When Cr1 Cs2 F6 Na1 [Fm-3m, No. 225] is calculated with LDA+U, the shear modulus (Hill average) is 28.89 GPa, the Young's modulus (Hill average) is 74.07 GPa, the elastic constant C11 is 92.26 GPa, the elastic constant C12 is 38.83 GPa, the elastic constant C44 is 30.44 GPa and the largest spin moment on one atom is 2.800 μB.